DFT results

At the r2SCAN level, the Hf-Pd-Mn compound HfPd₂Mn in I4/mmm, #139 shows a DOS within ~0.2 eV of E_F of 0.617 states/eV per atom, a ⟨v_F⟩ of 3.965 10⁵ m/s, a spin polarization P close to the Fermi level of -36.96 % and a maximum atom-resolved spin moment of 4.092 μ_B.